First-principles data

When the gas-phase dissociative electron attachment e⁻ + Sb(iPr)Cl2 → Sb(iPr)Cl + Cl⁻ is calculated with PBE0-D3(BJ)//ωB97X-D3(BJ) (remark: not checked against measurements), the reaction threshold energy from thermochemistry at 0 K is -0.05 eV.
We ran r²SCAN-D4//ωB97X-D3(BJ) on the gas-phase dissociative ionization e⁻ + SnCp(OH) → Sn(OH)⁺ + Cp + 2 e⁻ (remark: not checked against measurements) and found that its reaction threshold energy from thermochemistry at 0 K is 9.40 eV.
When the gas-phase ion-pair formation e⁻ + GeCl2(PMe3) → GeCl(PMe3)⁺ + Cl⁻ + e⁻ is calculated with ωB97M-V//ωB97X-D3(BJ) (remark: not checked against measurements), the reaction threshold energy from thermochemistry at 0 K is 6.44 eV.
When the gas-phase ion-pair dissociation e⁻ + GaH(OH) → Ga(OH)⁺ + H⁻ + e⁻ is calculated with r²SCAN-D4//ωB97X-D3(BJ) (remark: not checked against measurements), the reaction threshold energy from thermochemistry at 0 K is 10.02 eV.
When the ion-pair process e⁻ + Rh(O2CH)3(g) → Rh(O2CH)2⁻(g) + O2CH⁺(g, rearranged) + e⁻ is calculated with PBE0-D3(BJ)//ωB97X-D3(BJ) (remark: not checked against measurements), the reaction threshold energy from thermochemistry at 0 K is 8.65 eV.
When the gas-phase dissociative electron attachment e⁻ + NiCl → Ni⁻ + Cl is calculated with ωB97M-V//ωB97X-D3(BJ) (remark: not checked against measurements; the double hybrid and the other functionals disagree; an electronic state is unsure), the reaction threshold energy from thermochemistry at 0 K is 2.94 eV.
We ran PBE0-D3(BJ)//ωB97X-D3(BJ) on the gas-phase dissociative electron attachment e⁻ + ZnEt(NH2) → ZnEt⁻ + NH2 (remark: not checked against measurements) and found that its reaction threshold energy from thermochemistry at 0 K is 2.72 eV.
We ran B2GP-PLYP-D3(BJ)//ωB97X-D3(BJ) on the dissociative (e,2e) reaction of gas-phase RhH2F leading to neutral RhH2 and the F⁺ ion (remark: not checked against measurements; a species has a lower, rearranged form) and found that its reaction threshold energy from thermochemistry at 0 K is 20.98 eV.
When the gas-phase dissociative electron attachment e⁻ + SeCl(SH) → SeCl⁻ + SH is calculated with CCSD(T)//ωB97X-D3(BJ) (remark: not checked against measurements), the reaction threshold energy from thermochemistry at 0 K is -0.09 eV.
We ran r²SCAN-D4//ωB97X-D3(BJ) on the gas-phase ion-pair formation e⁻ + SiCpMe → SiCp⁺ + CH3⁻ + e⁻ (remark: not checked against measurements) and found that its reaction threshold energy from thermochemistry at 0 K is 7.92 eV.
When the gas-phase ion-pair dissociation e⁻ + SnHCl3 → SnHCl2⁺ + Cl⁻ + e⁻ is calculated with B2GP-PLYP-D3(BJ)//ωB97X-D3(BJ) (remark: not checked against measurements), the reaction threshold energy from thermochemistry at 0 K is 8.39 eV.
We ran PBE0-D3(BJ)//ωB97X-D3(BJ) on the gas-phase dissociative electron attachment e⁻ + CuCp(PF3) → CuCp + PF3⁻ (remark: not checked against measurements) and found that its reaction threshold energy from thermochemistry at 0 K is 2.15 eV.
We ran CCSD(T)//ωB97X-D3(BJ) on the gas-phase dissociative ionization e⁻ + CH2=CHCN → CHCHCN + H⁺ + 2 e⁻ (parent molecule: acrylonitrile) and found that its reaction threshold energy from thermochemistry at 0 K is 18.43 eV.
When the In(OH)2⁺ + Cl + 2e⁻ channel in electron ionization of gaseous InCl(OH)2 is calculated with B2GP-PLYP-D3(BJ)//ωB97X-D3(BJ) (remark: not checked against measurements), the reaction threshold energy from thermochemistry at 0 K is 11.42 eV.
When the gas-phase ion-pair formation e⁻ + Mo(PhEt)(CO)3 → Mo(CO)3⁻ + PhEt⁺ + e⁻ (PhEt: ethylbenzene) is calculated with ωB97M-V//ωB97X-D3(BJ) (remark: not checked against measurements), the reaction threshold energy from thermochemistry at 0 K is 10.29 eV.
We ran CCSD(T)//ωB97X-D3(BJ) on the gas-phase dissociative attachment of an electron to [LiH]2 (ionic fragment: LiH⁻, neutral fragment: LiH) (remark: not checked against measurements) and found that its reaction threshold energy from thermochemistry at 0 K is 1.69 eV.
We ran ωB97M-V//ωB97X-D3(BJ) on the SbOF2 + F⁻ channel of DEA to gaseous SbOF3 (remark: not checked against measurements; unsure, as CCSD(T) disagrees) and found that its reaction threshold energy from thermochemistry at 0 K is 0.20 eV.
When the gas-phase ion-pair formation e⁻ + SiMe4 → SiMe3⁺ + CH3⁻ + e⁻ is calculated with r²SCAN-D4//ωB97X-D3(BJ) (remark: not checked against measurements), the reaction threshold energy from thermochemistry at 0 K is 10.05 eV.
When dissociative electron ionisation of an isolated SnH(NH2)3 molecule into SnH(NH2)2⁺, neutral NH2 and 2 outgoing electrons is calculated with CCSD(T)//ωB97X-D3(BJ) (remark: not checked against measurements), the reaction threshold energy from thermochemistry at 0 K is 9.85 eV.
We ran CCSD(T)//ωB97X-D3(BJ) on the gas-phase DEA pathway of ScCl2(SH) with ScCl2⁻ as the ionic fragment and SH as the neutral fragment (remark: not checked against measurements; spin-contaminated) and found that its reaction threshold energy from thermochemistry at 0 K is 2.48 eV.
When the Fe(CO)2 + Cl⁻ channel of DEA to gaseous FeCl(CO)2 is calculated with B2GP-PLYP-D3(BJ)//ωB97X-D3(BJ) (remark: not checked against measurements; the double hybrid and the other functionals disagree; a ground state's spin is unsure; spin-contaminated), the reaction threshold energy from thermochemistry at 0 K is -0.07 eV.
When the gas-phase DEA pathway of IrCl(PF3)2 with IrCl(PF3)⁻ as the ionic fragment and PF3 as the neutral fragment is calculated with B2GP-PLYP-D3(BJ)//ωB97X-D3(BJ) (remark: not checked against measurements; includes a large, rough spin-orbit shift), the reaction threshold energy from thermochemistry at 0 K is -0.66 eV.
When the Co(CO)⁺ + Cl + 2e⁻ channel in electron ionization of gaseous CoCl(CO) is calculated with r²SCAN-D4//ωB97X-D3(BJ) (remark: not checked against measurements), the reaction threshold energy from thermochemistry at 0 K is 11.97 eV.
We ran B2GP-PLYP-D3(BJ)//ωB97X-D3(BJ) on the electron-induced cleavage of a free CoF(CO)3 molecule into neutral CoF(CO)2, the CO⁺ fragment ion and 2 outgoing electrons (remark: not checked against measurements; a ground state's spin is unsure; spin-contaminated) and found that its reaction threshold energy from thermochemistry at 0 K is 15.01 eV.
When the gas-phase dissociative electron attachment e⁻ + TaCl(OEt) → Ta(OEt)⁻ + Cl is calculated with CCSD(T)//ωB97X-D3(BJ) (remark: not checked against measurements; a ground state's spin is unsure), the reaction threshold energy from thermochemistry at 0 K is 4.99 eV.
When the gas-phase dissociative ionization e⁻ + AsH2(NMe2) → AsH(NMe2) + H⁺ + 2 e⁻ is calculated with r²SCAN-D4//ωB97X-D3(BJ) (remark: not checked against measurements), the reaction threshold energy from thermochemistry at 0 K is 16.34 eV.
When the gas-phase dissociative electron attachment e⁻ + Fe(C2Me2)(CO)3 → Fe(CO)3⁻ + MeC≡CMe (C2Me2: 2-butyne) is calculated with B2GP-PLYP-D3(BJ)//ωB97X-D3(BJ) (remark: not checked against measurements; the double hybrid and the other functionals disagree; a ground state's spin is unsure; spin-contaminated), the reaction threshold energy from thermochemistry at 0 K is 1.44 eV.
When the gas-phase ion-pair formation e⁻ + GaMe(tBu) → GaMe⁺ + tBu⁻ + e⁻ is calculated with B2GP-PLYP-D3(BJ)//ωB97X-D3(BJ) (remark: not checked against measurements), the reaction threshold energy from thermochemistry at 0 K is 8.90 eV.
When the gas-phase dissociative electron attachment e⁻ + AsMe2(NHMe) → AsMe2⁻ + NHMe is calculated with B2GP-PLYP-D3(BJ)//ωB97X-D3(BJ) (remark: not checked against measurements), the reaction threshold energy from thermochemistry at 0 K is 2.05 eV.
We ran B2GP-PLYP-D3(BJ)//ωB97X-D3(BJ) on the gas-phase dissociative ionization e⁻ + Sn(vinyl)3 → Sn(vinyl)2 + C2H3⁺ + 2 e⁻ (remark: not checked against measurements) and found that its reaction threshold energy from thermochemistry at 0 K is 10.38 eV.
When the gas-phase ion-pair formation e⁻ + NiPr2 → NiPr⁺ (rearranged) + iPr⁻ + e⁻ (parent molecule: diisopropylaminyl radical) is calculated with r²SCAN-D4//ωB97X-D3(BJ) (remark: not checked against measurements), the reaction threshold energy from thermochemistry at 0 K is 9.58 eV.
When the gas-phase dissociative ionization e⁻ + AlH2(nBu) → AlH(nBu)⁺ + H + 2 e⁻ is calculated with ωB97M-V//ωB97X-D3(BJ) (remark: not checked against measurements), the reaction threshold energy from thermochemistry at 0 K is 9.49 eV.